DFT results

Cu₂Co₃ [Immm], +1.6% [100] uniaxial strain by LDA → near-Fermi-level density of states (DOS, window half-width ≈ 0.2 eV) 1.060 states/eV per atom, near-E_F spin polarization -65.77 %, largest atomic spin magnetic moment 1.454 Bohr magnetons, energy relative to the unstrained structure 1.813 meV/atom, axial stress under uniaxial loading (tensile positive) 3.729 GPa
IrCoSi₄ [P4/mmm] by optB88-vdW → average volume per atom 14.6 Å^3/atom